DFT results

crystal, system, functional, remark, XPS binding-energy shift of Si 2p from the same atom's defect-free value [eV], "Si 2p core-level shift in the initial-state approximation, with respect to the same atom in the absence of the defect [eV]", final-state contribution to the Si 2p core-level shift relative to the same atom without the defect [eV]
SiO2/Si(001) stack (structure 2), "Si atom (bonded to 1 O at 1.64 Å, 1 H at 1.65 Å and 2 Si at 2.33 to 2.35 Å; bonded to the added H; 2.8 Å into the Si from the interface) at an O vacancy with added H (charge +1; 1.3 Å into the Si from the interface) in a stack", PBEsol ΔSCF on HSE06 geometries, atoms' shifts narrowly missed their lab check; one small model of the interface; the frozen core made Si's shifts 12% too large in test molecules, 0.82, 0.93, -0.11
SiO2 on (11-20) 4H-SiC, Si atom (bonded to 1 F at 1.60 Å and 3 C at 1.83 to 1.86 Å; bonded to the added F; 0.9 Å into the 4H-SiC from the interface) at a Si dangling bond (backed by three C) with added F (charge 0; 0.2 Å into the 4H-SiC from the interface) in a stack, PBEsol ΔSCF on HSE06 geometries, atoms' shifts narrowly missed their lab check; one small model of the interface; the frozen core made Si's shifts 12% too large in test molecules, 0.90, 0.74, 0.16